Computed values

With r2SCAN molecular dynamics, we obtain for the recoil ejection of SiBr from the surface of initially bare Si(100), with buckled dimers (p(2×2)), then modified (added Br: 5.1 per nm²) (kick along the outward normal to the group SiBr as a whole, which has 3 Si-Si bonds to the surface and whose Si lies 2.10 Å below the highest atom, 1.18 nm² cell at 0 K, one trajectory after a recoil of 17.2 eV) a peak restoring force on the SiBr group of 4.58 eV/Å, an increase in SiBr height at maximum force F_max of 1.20 angstrom, a SiBr exit angle relative to the normal as it clears the surface of 4 °, an in-plane translational energy of SiBr on leaving the surface of 0.04 eV, an internal (rotational + vibrational) kinetic energy of the ejected SiBr as it comes clear of 0.66 eV and an instantaneous kinetic energy of the substrate atoms as the SiBr breaks clear of 0.51 eV. Calculations on Al on Si's site next to C on Si's site in α-quartz SiO2 (P3221) (net spin 1 μB at charge 0 and 0 μB at charge -1) with r²SCAN (remark: one vibration describes it poorly; such values missed their lab check) yield an effective phonon energy at charge 0, 0/-1 configuration coordinate of 29 meV, a Huang–Rhys factor in charge state -1, starting from the geometry of charge state 0 of 34, an effective phonon energy at charge -1, 0/-1 configuration coordinate of 64 meV and an emission bandwidth at 0 K for electron capture by a center of charge 0 of 0.53 eV. With r²SCAN, we obtain for an In atom (bonded to 6 O; 3.56 Å from the defect) at interstitial H (charge -1; as a hydroxyl; nearest metals Ga at 2.3 Å, Ga at 2.5 Å, In at 2.5 Å, In at 3.2 Å and In at 3.2 Å) in a-In-Ga-O (cation ratio In:Ga = 1:1) (remark: such values missed their lab check, which had only other elements; a learned potential made the glass; metals trap two of the electrons, and in HSE06 such forms are almost never as stable as charge +1; includes a lasting rearrangement of the glass) a ¹¹⁵In NQCC (C_Q) of -287 MHz and a η_Q of 0.87. With ωB97M-V//ωB97X-D3(BJ), we obtain for HfF₄ + SiHCl → Hf(SiHClF)F₃ (insertion, gas phase) an Eckart tunneling correction factor for the highest transition state at 100 °C of 1, an Eckart tunneling correction factor for the highest transition state at 200 °C of 1, an Eckart tunneling correction factor for the highest transition state at 300 °C of 1 and an Eckart tunneling correction factor for the highest transition state at 400 °C of 1. Calculations on the I adatom on F-precovered, Si-terminated NbSi₂(101̄2) (7.8 F/nm²) (lateral cell area: 1.53 nm²) with rev-vdW-DF2 (remark: this method missed its lab check on clean surfaces; the surface itself rearranges; the layer has a lower arrangement that the search missed) yield an adsorption energy (negative values indicate binding) of -2.71 eV and an adsorption energy difference from the bare surface (positive if weaker) of 0.10 eV. With r2SCAN+rVV10, we obtain for antipolar orthorhombic (Pbca) ZrO2 with Mg on 3.12% of the cation sites, compensating vacancies on 1.56% of the O sites and uncompensated vacancies on 3.12% of the O sites (stress-free, one quasi-random Zr31MgO61 cell) (remark: not checked against measurements) a short lattice constant of the pseudocubic cell of 5.030 angstrom, an intermediate axis length of the pseudocubic unit cell of 5.074 angstrom and a largest of the three pseudocubic cell lengths of 5.247 angstrom. Calculations on gaseous AlEt (name: ethylaluminium) with binary-encounter-Bethe (BEB) theory on Hartree-Fock orbitals with an ωB97M-V threshold (remark: this method missed its lab check) yield a peak total electron-impact ionisation cross-section of 9.78 Å². Calculations on an As vacancy close to the interface between Al₂O₃ and the cation-terminated (001) surface of In₀.₅Ga₀.₅As (7.9 Å deep in In₀.₅Ga₀.₅As, measured from interface 1 (upper cation-terminated (001) face of In₀.₅Ga₀.₅As against Al₂O₃), 2 Ga + 2 In neighbours) with HSE (remark: one site in one model) yield a net spin moment, q = -2 of 1 μ_B, a min. Ga-In distance across vacancy (charge state -2) of 2.74 angstrom and a maximum on-site spin moment from Hirshfeld partitioning, on Ga, charge state -2 of 0.19 μ_B. With r2SCAN+rVV10//rev-vdW-DF2, we obtain for the surface reaction MoO₂Cl₂(ads) + Al(ads) → MoO₂Cl(ads) + AlCl(ads) on Mo(321) bearing 5.4 preadsorbed Al per nm² (lateral cell area: 1.11 nm²) (remark: the same calculation in rev-vdW-DF2 missed its lab check on clean surfaces' barriers; it may split as it lands) an activation energy E_a (reference: reactants adsorbed separately) of 0.51 eV. With GGA-PBEsol, we obtain for the band of the bend of NH bonded to two Si (the higher in wavenumber of 2 such; one mode per cell) at the reacting site before the step N-H* + Ru(EtCp)(dmpd) → N-Ru(EtCp)* + Hdmpd (dmpd = 2,4-dimethylpentadienyl) on β-Si₃N₄(0001) with 6.0 NH₂/nm² and 6.0 NH/nm² (A_cell = 1.5 nm²) (remark: not checked against measurements) an IR intensity per cell with the field normal to the surface of 8.0 km/mol. Calculations on vacancy-assisted zinc migration in RuTi (Pm3̄m) (Ru-site substitutional–vacancy pair, vacancy also on the Ru site) with r²SCAN yield a QTAIM (Bader) net atomic charge of Zn at the saddle point of -0.71 e, a local magnetic moment on Zn in the transition state of 0 μ_B, a transition-state relaxation volume of 2.9 Å^3, a closest Zn-Ti contact in the saddle-point configuration of 2.65 angstrom and a closest Zn-Ru contact in the saddle-point configuration of 2.98 angstrom. Calculations on an O atom (bonded to 1 In and 3 Zn; 2.82 Å from the defect) at an O vacancy holding one H (charge +1; as H on metal; the missing O was bonded to 2 In and 1 Zn; nearest metals Zn at 1.8 Å, In at 2.0 Å, In at 2.3 Å, In at 3.2 Å and Zn at 3.5 Å) in a-In-Zn-O (cation ratio In:Zn = 1:2) with LAK on r2SCAN geometries (remark: such values missed their lab check; a learned potential made the glass) yield a ¹⁷O quadrupolar coupling constant C_Q of -1.26 MHz.